Simulation summary

| formula | symmetry | method | near-Fermi-level density of states (DOS, window half-width ≈ 0.2 eV) [states/eV per atom] |
|---|---|---|---|
| IrMoO5 | Amm2 | DFT (LDA) | 0.287 |